Computed values

LiRhGeO4 in Imma / r2SCAN / germanium electric field gradient (Vzz) -5.73 ×10²¹ V/m² / EFG asymmetry parameter η at the Ge site 0.56 / absolute value of the nuclear quadrupole coupling constant of germanium 27.2 MHz / highest pure quadrupole resonance frequency of germanium 4.41 MHz
SrZnO2 in R-3m / r2SCAN / strontium electric field gradient (Vzz) 4.96 ×10²¹ V/m² / EFG asymmetry parameter η at the Sr site 0.00 / absolute value of the nuclear quadrupole coupling constant of strontium 36.6 MHz / highest pure quadrupole resonance frequency of strontium 6.10 MHz / zinc electric field gradient (Vzz) -21.6 ×10²¹ V/m² / EFG asymmetry parameter η at the Zn site 0.00
Zn3Ag2Hf in P6/mmm / r2SCAN / zinc electric field gradient (Vzz) 2.36 ×10²¹ V/m² / EFG asymmetry parameter η at the Zn site 0.70 / absolute value of the nuclear quadrupole coupling constant of zinc 6.97 MHz / highest pure quadrupole resonance frequency of zinc 1.94 MHz
C5H13NO7 in P21 / r²SCAN+rVV10 / nitrogen electric field gradient (Vzz) 2.38 ×10²¹ V/m² / EFG asymmetry parameter η at the N site 0.40 / absolute value of the nuclear quadrupole coupling constant of nitrogen 1.18 MHz / highest pure quadrupole resonance frequency of nitrogen 1.00 MHz
La2NICl2 in C2/m / r²SCAN+rVV10 / nitrogen electric field gradient (Vzz) 1.65 ×10²¹ V/m² / EFG asymmetry parameter η at the N site 0.19 / absolute value of the nuclear quadrupole coupling constant of nitrogen 0.814 MHz / highest pure quadrupole resonance frequency of nitrogen 0.650 MHz / iodine electric field gradient (Vzz) 4.96 ×10²¹ V/m² / EFG asymmetry parameter η at the I site 0.17
Hf4TiIn3 in P4/mmm / r2SCAN / titanium electric field gradient (Vzz) -2.12 ×10²¹ V/m² / EFG asymmetry parameter η at the Ti site 0.00 / absolute value of the nuclear quadrupole coupling constant of titanium 12.6 MHz / highest pure quadrupole resonance frequency of titanium 2.71 MHz
Au2Mg3Y in Pmc21 / r2SCAN / yttrium electric field gradient (Vzz) 3.67 ×10²¹ V/m² / EFG asymmetry parameter η at the Y site 0.09
AgTi3Se6 in R-3 / r2SCAN / silver electric field gradient (Vzz) -1.85 ×10²¹ V/m² / EFG asymmetry parameter η at the Ag site 0.00 / selenium electric field gradient (Vzz) 5.65 ×10²¹ V/m² / EFG asymmetry parameter η at the Se site 0.53
Ga3Pt2Y2 in C2/m / r2SCAN / yttrium electric field gradient (Vzz) -4.37 ×10²¹ V/m² / EFG asymmetry parameter η at the Y site 0.53
PaK2Si3O9 in P63/m / r2SCAN / potassium electric field gradient (Vzz) 2.62 ×10²¹ V/m² / EFG asymmetry parameter η at the K site 0.00 / absolute value of the nuclear quadrupole coupling constant of potassium 3.82 MHz / highest pure quadrupole resonance frequency of potassium 1.91 MHz / silicon electric field gradient (Vzz) 2.99 ×10²¹ V/m² / EFG asymmetry parameter η at the Si site 0.92
UBaPO2 in Cmcm / r2SCAN / barium electric field gradient (Vzz) 2.23 ×10²¹ V/m² / EFG asymmetry parameter η at the Ba site 0.84 / absolute value of the nuclear quadrupole coupling constant of barium 12.7 MHz / highest pure quadrupole resonance frequency of barium 7.09 MHz / phosphorus electric field gradient (Vzz) -1.63 ×10²¹ V/m² / EFG asymmetry parameter η at the P site 0.14
Al5Co4Si in C2/m / r2SCAN / silicon electric field gradient (Vzz) 4.82 ×10²¹ V/m² / EFG asymmetry parameter η at the Si site 0.42
AgScGe2 in P4/mmm / r2SCAN / germanium electric field gradient (Vzz) 12.9 ×10²¹ V/m² / EFG asymmetry parameter η at the Ge site 0.57 / absolute value of the nuclear quadrupole coupling constant of germanium 61.0 MHz / highest pure quadrupole resonance frequency of germanium 9.90 MHz
GaScBa2Se5 in Cmc21 / r²SCAN+rVV10 / scandium electric field gradient (Vzz) 1.19 ×10²¹ V/m² / EFG asymmetry parameter η at the Sc site 0.56 / absolute value of the nuclear quadrupole coupling constant of scandium 6.31 MHz / highest pure quadrupole resonance frequency of scandium 1.31 MHz / gallium electric field gradient (Vzz) -4.34 ×10²¹ V/m² / EFG asymmetry parameter η at the Ga site 0.57
InAg2Ca2 in P4/mbm / r2SCAN / calcium electric field gradient (Vzz) 1.03 ×10²¹ V/m² / EFG asymmetry parameter η at the Ca site 0.23 / absolute value of the nuclear quadrupole coupling constant of calcium 1.02 MHz / highest pure quadrupole resonance frequency of calcium 0.217 MHz / silver electric field gradient (Vzz) 8.91 ×10²¹ V/m² / EFG asymmetry parameter η at the Ag site 0.45
HgLiSBr in Pmma / r²SCAN+rVV10 / lithium electric field gradient (Vzz) 0.062 ×10²¹ V/m² / EFG asymmetry parameter η at the Li site 0.57 / absolute value of the nuclear quadrupole coupling constant of lithium 0.060 MHz / highest pure quadrupole resonance frequency of lithium 0.031 MHz / sulfur electric field gradient (Vzz) -14.5 ×10²¹ V/m² / EFG asymmetry parameter η at the S site 0.37